Simulation summary

Q: What does r2SCAN+rVV10 give for a C atom (bonded to 3 H and C; 0.4 Å above the adsorbate-free surface's top heavy atom) of intact adsorbed SiMe3(NEt2) on dried amorphous SiO2, with strained, exposed Si and 1.4 free OH per nm² (coverage 0.69 per nm²) (remark: one small patch, and a learned potential made the glass; the surface is metastable, as it has a lower form)?
A: The C-H bond distance is 1.09 Å and the d(C–C) is 1.52 Å.

Task: estimate the r2SCAN+rVV10 result for a C atom (bonded to 3 H and O; one of 3 alike) of intact adsorbed SiPh(OMe)3 on hydroxylated monoclinic HfO<sub>2</sub> (-111) facet with 2.3 terminal OH and 2.3 μ-OH groups per nm² (0.76 nm⁻² coverage).
Answer: C-H bond distance 1.09 Å, C-O bond distance 1.44 Å and height z (z = 0 at the top heavy atom of the adsorbate-free surface) 1.2 Å

Q: What does r2SCAN+rVV10 give for a C atom (in C2H6Al; bonded to 3 H and Al) of reacted AlMe2Cl (split into C2H6Al (on Al and F) and Cl (on Al)) on AlN(0001) with a 3:4 ratio of adsorbed F to top-layer Al (1.00 nm⁻² coverage) (remark: the slab has an unscreened polarization field; other products may be lower)?
A: The C-H bond distance is 1.09 Å, the C-Al bond distance is 1.90 Å and the height z (z = 0 at the top heavy atom of the adsorbate-free surface) is 2.7 Å.

Q: What does r2SCAN+rVV10 give for a C atom (in CH3; bonded to 3 H, and to Ru of the surface) of reacted HfCp2Me2 (split into C11H13Hf (on O) and CH3 (on Ru)) on Ru(0001)-(2×2) with 0.25 ML of O in hcp sites (0.99 nm⁻² coverage) (remark: other products may be lower)?
A: The C-H bond distance is 1.09 Å, the carbon–ruthenium bond distance to the surface is 2.14 Å and the height z (z = 0 at the top heavy atom of the adsorbate-free surface) is 1.0 Å.

Q: What does r2SCAN+rVV10 give for a C atom (in CH2; bonded to 2 H, and to 2 Ir of the surface) of the adsorbed product of the step Me* → CH2* + H* (earlier: Me is adsorbed alone) on Ir(111) (clean surface) (0.98 nm⁻² coverage) (remark: the product may have lower forms)?
A: The C-H bond distance is 1.09 Å, the shortest adsorbate–surface C–Ir distance is 2.05 Å, the longest C–Ir bond length to the surface is 2.08 Å and the height z (z = 0 at the top heavy atom of the adsorbate-free surface) is 1.7 Å.

Q: What does r2SCAN+rVV10 give for a C atom (bonded to H and 3 F) of gaseous trifluoromethane (CHF3) (isolated molecule)?
A: The C-H bond distance is 1.09 Å and the C-F bond distance is 1.34 Å.

Task: estimate the r2SCAN+rVV10 result for a C atom (in C6H5S; bonded to H and 2 C, and to W of the surface; C-C 1.44 to 1.47 Å, C-surface W 2.20 Å; one of 2 alike) of reacted PhSH (split into C6H5S (on W) and H (on W)) on W(110) (clean surface) (0.88 nm⁻² coverage) (remark: other products may be lower).
Answer: C-H bond distance 1.08 Å and height z (z = 0 at the top heavy atom of the adsorbate-free surface) 2.3 Å

Q: What does r2SCAN+rVV10 give for a C atom (bonded to H, 2 C and Ru; one of 4 alike) of intact adsorbed Ru(EtCp)2 on Mo(110) (clean surface) (0.89 nm⁻² coverage) (remark: partly dissociated, with a bond stretched by over 18%)?
A: The C-H bond distance is 1.08 Å, the smallest bond length d(C–C) is 1.41 Å, the maximum bond distance r<sub>max</sub>(C–C) is 1.43 Å, the C-Ru bond distance is 2.17 Å and the height z (z = 0 at the top heavy atom of the adsorbate-free surface) is 3.8 Å.

Task: estimate the r2SCAN+rVV10 result for a C atom (bonded to 3 H and C; one of 2 alike) of gaseous (diethylamino)trimethylsilane (SiMe3(NEt2)) (single molecule in vacuum).
Answer: C-H bond distance 1.09 Å and d(C–C) 1.53 Å

Q: What does r2SCAN+rVV10 give for a C atom (bonded to 3 H and C; the higher in binding energy of 2 such; one of 6 alike) of gaseous (tert-butylimido)tris(diethylamido)niobium (Nb(NtBu)(NEt2)3) (isolated molecule)?
A: The C-H bond distance is 1.09 Å and the d(C–C) is 1.53 Å.

Task: estimate the r2SCAN+rVV10 result for a C atom (bonded to 3 H and C) of gaseous trimethoxy(propyl)silane (Si(nPr)(OMe)3) (isolated molecule).
Answer: C-H bond distance 1.09 Å and d(C–C) 1.52 Å

Task: estimate the r2SCAN+rVV10 result for a C atom (bonded to H, 2 C and Zr; one of 5 alike) of intact adsorbed ZrCp(NMe2)3 on bare a-InGaZnO<sub>4</sub> (0.86 nm⁻² coverage) (remark: one small patch, and a learned potential made the glass; at best metastable, as a reacted form is lower).
Answer: C-H bond distance 1.08 Å, d(C–C) 1.41 Å, C-Zr bond distance 2.55 Å and height z (z = 0 at the top heavy atom of the adsorbate-free surface) 2.8 Å

Q: What does r2SCAN+rVV10 give for a C atom (bonded to H, C and N, and to Ti of the surface; one of 2 alike) of intact adsorbed pyridine on clean (100) surface of TiN (0.86 nm⁻² coverage)?
A: The C-H bond distance is 1.09 Å, the d(C–C) is 1.36 Å, the C-N bond distance is 1.41 Å, the carbon–titanium bond distance to the surface is 2.68 Å and the height z (z = 0 at the top heavy atom of the adsorbate-free surface) is 2.3 Å.

Q: What does r2SCAN+rVV10 give for a C atom (in C2H5S; bonded to 3 H and C) of reacted EtSH (split into C2H5S (on Rh) and H (on Rh)) on Rh(111) (clean surface) (1.01 nm⁻² coverage) (remark: other products may be lower)?
A: The C-H bond distance is 1.09 Å, the d(C–C) is 1.51 Å and the height z (z = 0 at the top heavy atom of the adsorbate-free surface) is 3.6 Å.

Task: estimate the r2SCAN+rVV10 result for a C atom (bonded to 3 H and Si; one of 2 alike) of intact adsorbed SiMe2(NMe2)2 on surface-hydroxylated m-ZrO<sub>2</sub>(-111) (4.5 OH_br/nm²) (0.75 nm⁻² coverage) (remark: a bond of the surface opens).
Answer: C-H bond distance 1.09 Å, C-Si bond distance 1.88 Å and height z (z = 0 at the top heavy atom of the adsorbate-free surface) 3.7 Å

Task: estimate the r2SCAN+rVV10 result for a C atom (in CH3; bonded to 3 H, and to Si of the surface) of reacted AlMe2(OiPr) (split into C4H10AlO (on Si) and CH3 (on Si)) on bare Si(100) p(2×2) surface with tilted dimers (0.85 nm⁻² coverage) (remark: other products may be lower).
Answer: C-H bond distance 1.09 Å, carbon–silicon bond distance to the surface 1.89 Å and height z (z = 0 at the top heavy atom of the adsorbate-free surface) 1.5 Å

Q: What does r2SCAN+rVV10 give for a C atom (bonded to 3 H and In; one of 2 alike) of intact adsorbed InMe3 on pristine (0001) facet of β-phase Si<sub>3</sub>N<sub>4</sub> (0.67 nm⁻² coverage) (remark: the surface is metastable, as it has a lower form; partly dissociated, with a bond stretched by over 18%; at best metastable, as a reacted form is lower)?
A: The C-H bond distance is 1.09 Å, the C-In bond distance is 2.13 Å and the height z (z = 0 at the top heavy atom of the adsorbate-free surface) is 2.3 Å.

Task: estimate the r2SCAN+rVV10 result for a C atom (bonded to 2 H, C and In) of gaseous (3-dimethylaminopropyl)dimethylindium (InMe2(dmp)) (isolated molecule).
Answer: C-H bond distance 1.09 Å, d(C–C) 1.53 Å and C-In bond distance 2.20 Å

Q: What does r2SCAN+rVV10 give for a C atom (bonded to H, 2 C and Pt, and to Al of the surface) of intact adsorbed Pt(MeCp)Me3 on Al<sub>2</sub>O<sub>3</sub>(0001) (α phase, clean surface) (0.73 nm⁻² coverage)?
A: The C-H bond distance is 1.09 Å, the smallest bond length d(C–C) is 1.45 Å, the maximum bond distance r<sub>max</sub>(C–C) is 1.46 Å, the C-Pt bond distance is 2.39 Å, the carbon–aluminum bond distance to the surface is 2.20 Å and the height z (z = 0 at the top heavy atom of the adsorbate-free surface) is 2.5 Å.